Calculated properties

* monoclinic zirconium dioxide, substitutional Fe on the Zr site, charge -2, spin 2, about C1 symmetry, nucleus: O with 2 Zr at 2.00 to 2.03 Å and 1 Fe at 2.15 Å, 2.15 Å from the atom with the most spin: r2SCAN on HSE06 geometries ¹⁷O quadrupole coupling constant -0.37 MHz, site spin magnetisation (Voronoi-cell integration) 0.061 electrons
* wurtzite zinc oxide, substitutional Pd on the Zn site, charge +1, spin 3/2, about C3v symmetry, nucleus: O with 4 Zn at 1.95 to 1.98 Å, 4.99 Å from the atom with the most spin, mean of 6 alike: r2SCAN on HSE06 geometries ¹⁷O quadrupole coupling constant -0.31 MHz, site spin magnetisation (Voronoi-cell integration) 0.011 electrons
* HfZrO4 (HZO) (space group #7), W–Si defect pair (W_Hf–Si_Hf), polar orthorhombic phase, Hf and Zr in alternate (001) planes, charge 0, spin 1, about C1 symmetry, nucleus: O with 1 W at 2.06 Å, 1 Hf at 2.10 Å and 1 Zr at 2.14 Å, 2.06 Å from the atom with the most spin: r2SCAN on HSE06 geometries ¹⁷O quadrupole coupling constant 2.21 MHz, site spin magnetisation (Voronoi-cell integration) 0.079 electrons
* m-hafnia, Li–In defect pair (Li_i–In_Hf), charge +1, spin 1/2, about C1 symmetry, nucleus: O with 3 Hf at 2.13 to 2.16 Å and 1 O at 2.33 Å, with the most spin: r2SCAN on HSE06 geometries ¹⁷O quadrupole coupling constant -7.10 MHz, site spin magnetisation (Voronoi-cell integration) 0.437 electrons
* beta-Ga2O3 (space group C2/m), Fe on Ga's site next to Zn on Ga's site, charge +2, spin 3, on the Ga site with 4 O at a mean 1.84 Å and the Ga site with 6 O at a mean 2.00 Å, about C1 symmetry, nucleus: O with 3 Ga at 1.86 to 2.02 Å, 6.53 Å from the atom with the most spin: r2SCAN on HSE06 geometries (remark: the ground state is unsure) ¹⁷O quadrupole coupling constant 1.04 MHz, site spin magnetisation (Voronoi-cell integration) 0.246 electrons
* quartz-type germania, H–Hf defect pair (H_i–Hf_Ge), charge 0, spin 1/2, about C1 symmetry, nucleus: O with 1 Ge at 1.72 Å and 1 Hf at 1.93 Å, 3.38 Å from the atom with the most spin: r2SCAN on HSE06 geometries (remark: this charge is never the stable one) ¹⁷O quadrupole coupling constant -5.34 MHz, site spin magnetisation (Voronoi-cell integration) 0.024 electrons
* α-quartz silica, Hf–B defect pair (Hf_Si–B_Si), charge 0, spin 1/2, about C1 symmetry, nucleus: O with 1 B at 1.48 Å and 1 Hf at 2.03 Å, with the most spin: r2SCAN on HSE06 geometries ¹⁷O quadrupole coupling constant -8.73 MHz, site spin magnetisation (Voronoi-cell integration) 0.549 electrons
* C-type yttria, vacancy–Hf defect pair (V_Y–Hf_Y), charge -1, spin 1/2, on the Y site with 6 O at a mean 2.28 Å and the Y site with 6 O at a mean 2.28 Å, about C1 symmetry, nucleus: O with 3 Y at 2.28 to 2.40 Å, with the most spin: r2SCAN on HSE06 geometries (remark: this charge is never the stable one) ¹⁷O quadrupole coupling constant -14.2 MHz, site spin magnetisation (Voronoi-cell integration) 0.788 electrons
* α-aluminum oxide, vacancy–Hf defect pair (V_Al–Hf_Al), charge 0, spin 1, about C1 symmetry, nucleus: O with 4 Al at 1.85 to 2.08 Å, 2.29 Å from the atom with the most spin: r2SCAN on HSE06 geometries ¹⁷O quadrupole coupling constant 3.36 MHz, site spin magnetisation (Voronoi-cell integration) 0.146 electrons
* anatase (titanium dioxide), substitutional Ni on the Ti site, charge +1, spin 1/2, about Cs symmetry, nucleus: O with 1 Ni at 1.88 Å and 2 Ti at 1.96 to 1.99 Å, 2.6 Å from the atom with the most spin, mean of 2 alike: r2SCAN on HSE06 geometries (remark: a lower, rearranged state exists) ¹⁷O quadrupole coupling constant -6.64 MHz, site spin magnetisation (Voronoi-cell integration) 0.030 electrons
* ZrSiO4 (zirconium silicate) (space group #141), vacancy–P defect pair (V_Si–P_Si), charge 0, spin 1/2, about Cs symmetry, nucleus: O with 1 O at 1.30 Å and 2 Zr at 2.15 to 2.85 Å, with the most spin, mean of 2 alike: r2SCAN on HSE06 geometries ¹⁷O quadrupole coupling constant -13.7 MHz, site spin magnetisation (Voronoi-cell integration) 0.495 electrons
* bixbyite indium(III) oxide (space group #206), substitutional Tc on the In site, charge +3, spin 1/2, on the In site with 6 O at a mean 2.19 Å, about C2 symmetry, nucleus: O with 1 Tc at 1.78 Å and 1 In at 2.40 Å, 1.78 Å from the atom with the most spin, mean of 2 alike: DD-PBE0 on HSE06 geometries (remark: the sign means little, as η is near 1) ¹⁷O quadrupole coupling constant -3.43 MHz
* HfSiO4 (space group I41/amd), P on Si's site next to Y on Hf's site, charge -1, spin 1/2, about C1 symmetry, nucleus: O with 1 P at 1.68 Å and 2 Hf at 2.11 to 2.18 Å, 1.68 Å from the atom with the most spin: r2SCAN on HSE06 geometries (remark: this charge is never the stable one) ¹⁷O quadrupole coupling constant -4.10 MHz, site spin magnetisation (Voronoi-cell integration) 0.162 electrons
* MgO (magnesium oxide) (space group #225), vacancy–Na defect pair (V_Mg–Na_Mg), charge 0, spin 3/2, about Cs symmetry, nucleus: O with 5 Mg at 2.04 to 2.08 Å, 3.05 Å from the atom with the most spin, mean of 2 alike: r2SCAN on HSE06 geometries ¹⁷O quadrupole coupling constant -1.40 MHz, site spin magnetisation (Voronoi-cell integration) 0.160 electrons
* hexagonal lanthana, vacancy–F defect pair (V_La–F_O), charge -3, spin 1/2, on the O site with 4 La at a mean 2.39 Å, about Cs symmetry, nucleus: O with 4 La at 2.33 to 2.43 Å, 2.43 Å from the atom with the most spin, mean of 2 alike: r2SCAN on HSE06 geometries ¹⁷O quadrupole coupling constant 0.92 MHz, site spin magnetisation (Voronoi-cell integration) 0.065 electrons
* InGaZnO4 (IGZO) (space group #10), W–N defect pair (W_In–N_O), Ga and Zn ordered in rows, charge +1, spin 1/2, on the In site with 6 O at a mean 2.19 Å and the O site with 1 Ga and 3 In at a mean 2.15 Å, about Cs symmetry, nucleus: O with 1 Zn at 2.02 Å, 1 W at 2.05 Å and 2 In at 2.19 to 2.24 Å, 2.05 Å from the atom with the most spin, mean of 2 alike: r2SCAN on HSE06 geometries (remark: sensitive to the k-mesh) ¹⁷O quadrupole coupling constant -1.34 MHz, site spin magnetisation (Voronoi-cell integration) 0.046 electrons
* cubic gallium phosphide, vacancy–O defect pair (V_Ga–O_P), charge -1, spin 1/2, about C1 symmetry, nucleus: O with 3 Ga at 1.99 Å, part of the defect, 4.23 Å from the atom with the most spin: r2SCAN on HSE06 geometries ¹⁷O quadrupole coupling constant 7.37 MHz, site spin magnetisation (Voronoi-cell integration) 0.002 electrons
* tetragonal STO, substitutional Co on the Ti site, charge -1, spin 2, about C1 symmetry, nucleus: O with 1 Ti at 1.87 Å, 1 Co at 2.02 Å and 2 Sr at 2.66 to 2.67 Å, 2.02 Å from the atom with the most spin: r2SCAN on HSE06 geometries (remark: the ground state is unsure; some of the distortion may be the host's own) ¹⁷O quadrupole coupling constant -1.67 MHz, site spin magnetisation (Voronoi-cell integration) 0.122 electrons
* 4H-SiC (space group P63mc), Mg on Si's site next to O on C's site, 4H polytype, charge +1, spin 1/2, on the hexagonal site of C and the quasi-cubic site of Si, about C1 symmetry, nucleus: O with 3 Si at 1.91 to 1.92 Å and 1 Mg at 2.09 Å, part of the defect, 3.49 Å from the atom with the most spin: r2SCAN on HSE06 geometries ¹⁷O quadrupole coupling constant 4.70 MHz, site spin magnetisation (Voronoi-cell integration) 0.001 electrons